Computed values

orthorhombic CrMoRu<sub>6</sub>Al<sub>4</sub> (space group No. 38) by r2SCAN meta-GGA -> mean atomic volume 14 Å³ per atom
monoclinic Ga<sub>4</sub>Al<sub>3</sub>N<sub>5</sub>P<sub>2</sub> (space group No. 8), neutral aluminum monovacancy (V<sub>Al</sub>) (site 1 of 3), periodic cell with 28 atoms by r2SCAN meta-GGA -> max. displacement of host atoms 0.493 Å
(100) monoclinic Ca<sub>2</sub>AlF<sub>8</sub> surface (space group No. 12), 4.4 Å thick film by DFT (PBEsol) -> calculated E<sub>gap</sub> 0.0 eV
(001) orthorhombic NbNiAs surface (space group No. 62), 7.2 Å thick film by r2SCAN+rVV10 -> electronic DOS in a window of about ±0.2 eV centered on the Fermi energy 0.579 states/eV per atom
hexagonal CaYPt<sub>4</sub>In<sub>2</sub> (space group No. 187), neutral indium antisite on the yttrium site (In<sub>Y</sub>), 32-atom simulation cell, with respect to the elemental phases by PET-OMAD-S (machine-learned potential) -> E<sub>f</sub> 2.2 eV
(001) orthorhombic LaZn<sub>2</sub>In surface (space group No. 51), 23.0 Å thick film by HSE06 hybrid DFT -> electron work function 3.5 eV
(100) tetragonal Rb<sub>2</sub>NiH<sub>4</sub> surface (space group No. 139), 14.6 Å thick film by DFT-LDA -> valence band maximum below the vacuum level 3.5 eV
(110) tetragonal MgNbCo<sub>2</sub> surface (space group No. 123), 8.6 Å thick film by SevenNet-l3i5 (machine-learned potential) -> surface energy 1.3 J/m^2
Rh10SiGe5 (space group Pm) by r2SCAN meta-GGA -> mean nearest-neighbour (NN) distance of silicon for a coordination number of 6 2.453 Å, mean nearest-neighbour (NN) distance of germanium for a coordination number of 6 2.485 Å
hexagonal Laves phase HfFe<sub>2</sub>, titanium replacing hafnium (Ti<sub>Hf</sub>), 1 out of 12 by PET-OMat-S (machine-learned potential) -> ΔE<sub>sub</sub> 0.1 eV
rhombohedral Mg<sub>5</sub>ZnO<sub>6</sub> (space group No. 146), silver replacing magnesium (Ag<sub>Mg</sub>) (site 3 of 3), 1 out of 20 by DFT (PBEsol) -> M<sub>tot</sub> per cell 1 μB, largest atomic spin magnetic moment 0.355 μB
rhombohedral CdGaSbTe (space group No. 160) by r2SCAN+D3(BJ) (remark: doubtful: the gap is so narrow that the bands may be inverted) -> electron band mass 0.02 m0
triclinic Cd<sub>2</sub>CuP<sub>2</sub>O<sub>8</sub> (space group No. 2) by rVV10+U+SOC -> magnetic moment per atom 0.1 μ_B/atom
Ta<sub>5</sub>Sn, thin film exposing the (010) face, approx. thickness: 14 Å, orientation: {110} (parent cubic basis), substitution: V for outermost Ta by r2SCAN meta-GGA -> electronic DOS in a window of about ±0.2 eV centered on the Fermi energy 0.723 states/eV per atom, spin polarization ratio near the Fermi energy -3.02 %, largest atomic spin magnetic moment 2.333 μB
rhombohedral PdNiF<sub>6</sub> (space group No. 148), cobalt replacing nickel (Co<sub>Ni</sub>), 1 out of 4 by HSE06 hybrid DFT -> calculated largest eigenvalue gap in the neighborhood of the Fermi level 1.740 eV, calculated HOMO-LUMO gap 1.740 eV, M<sub>tot</sub> per cell 9 μB, largest atomic spin magnetic moment 2.722 μB
Mg2In7 (space group P-31m), (0001) surface, 14.6 Å film by r2SCAN meta-GGA (remark: doubtful: the k-mesh, or the interpolation on it, may be too coarse) -> electron work function 4.2 eV